ordered Ta0.5Nb0.5C [R-3m], -2.25% uniaxial strain along [1-100]
functional: GGA-PBEsol
mean transverse strain: 0.580 %

Mo2S3Se [P3m1], +3.6% uniaxial strain along [11-20]
functional: PBE+D3(BJ)
mean transverse strain: -0.691 %

Li3Cu3PAs [P3m1], +1% uniaxial strain along [1-100]
functional: GGA-PBEsol
mean transverse strain: -0.364 %

Ti2Si3C5 [R3m], +0.8% uniaxial strain along [1-100]
functional: r²SCAN
mean transverse strain: -0.169 %

ScInGa2O6 [R3], +2% uniaxial strain along [1-100]
functional: GGA-PBEsol
mean transverse strain: -0.677 %

ordered GaSe0.5S0.5 [P-6m2], -0.8% uniaxial strain along [1-100]
functional: PBE+D3(BJ)
mean transverse strain: 0.197 %

Ta2InSnS4 [P-6m2], -0.75% uniaxial strain along [0001]
functional: GGA-PBEsol
mean transverse strain: 0.070 %

GeBi3SbTe7 [P3m1], +1.2% uniaxial strain along [11-20]
functional: rev-vdW-DF2
mean transverse strain: -0.388 %

Hf3Zr5N8 [P-6m2], +1.5% uniaxial strain along [0001]
functional: r²SCAN
mean transverse strain: -0.278 %

ordered AlP0.75As0.25 [R3m], -2% uniaxial strain along [1-100]
functional: GGA-PBE
mean transverse strain: 0.508 %

MgZn2O3 [P3m1], -2% uniaxial strain along [1-100]
functional: GGA-PBEsol
mean transverse strain: 0.736 %

ordered Hf0.2Zr0.8N [R-3m], -1.5% uniaxial strain along [0001]
functional: GGA-PBE
mean transverse strain: 0.468 %